Simulation summary

MnIrP [P6̄2m, #189] was studied in HSE06, where its average volume per atom equals 14 Å³/atom. Within MN15-L, Ga4N3P [R3m] is found to have a computed band-gap energy of 0.0 eV. hexagonal yttrium disilicide (uniaxial strain ε = +2% along [0001]) was studied in mBEEF (remark: doubtful), where its strain-induced change in total energy equals 1.844 meV per atom. Within HSE06, Cu₂ZnSiSSe₃ [Cc, #9] is found to have a computed band-gap energy of 1.7 eV.